Compound, Symmetry, Case, Functional, Remark, a_iso(¹⁹F) [MHz], Anisotropic ¹⁹F hyperfine constant b (A∥ = a + 2b) [MHz]
monoclinic ZrO2, P21/c, "F on O's site next to Nb on Zr's site, charge 0, spin 1, on the O site with 3 Zr at a mean 2.09 Å, about C1 symmetry, nucleus: F with 2 Zr at 2.15 to 2.26 Å and 1 Nb at 2.22 Å, part of the defect, 2.22 Å from the atom with the most spin", HSE06, in a test radical the isotropic part was over 25% off the all-electron value, -1.40, 10.3